At the ωB97M-V//PBE0-D3(BJ) level, gaseous GeEt3 shows a ground-state spin multiplicity of 2.
At the ωB97M-V//ωB97X-D3(BJ) level, gaseous TeOCl⁻ (anion of: chlorooxotellurium) (remark: a ground state's spin is unsure) shows a ground-state spin multiplicity of 1.
According to ωB97M-V//ωB97X-D3(BJ), gaseous W(NH2)Cl4 has a ground-state spin multiplicity of 2.
At the ωB97M-V//PBE0-D3(BJ) level, gaseous Cr(CO)5(PEt3) shows a ground-state spin multiplicity of 1.
According to ωB97M-V//PBE0-D3(BJ), gaseous Al(NMe2)2 has a ground-state spin multiplicity of 2.
According to ωB97M-V//ωB97X-D3(BJ), gaseous Ni(OH)(acac)⁺ (cation of: (acetylacetonato)(hydroxo)nickel) (remark: a ground state's spin is unsure; spin-contaminated) has a ground-state spin multiplicity of 2.
At the ωB97M-V//ωB97X-D3(BJ) level, gaseous Mo(NH2)3 (name: triamidomolybdenum) shows a ground-state spin multiplicity of 4.
At the ωB97M-V//PBE0-D3(BJ) level, gaseous Fe(C5Me5)2 shows a ground-state spin multiplicity of 1.